According to r²SCAN+rVV10, a neutral Al-on-Nb antisite defect in tetragonal Ta2NbAl9 (I4/mmm) (48-atom supercell, referenced to the pure elements) has an E_f of 3.52 eV.